{"formula": "Ca3YSc3Te8", "sg": "R-3m", "xc": "r2SCAN+rVV10", "ε2^inter(0.5 eV)": 4.1, "ε2^inter(0.75 eV)": 0.64, "ε2^inter(1 eV)": 0.33, "ε2^inter(1.25 eV)": 0.39, "ε2^inter(1.5 eV)": 1.2, "ε2^inter(2 eV)": 2.4}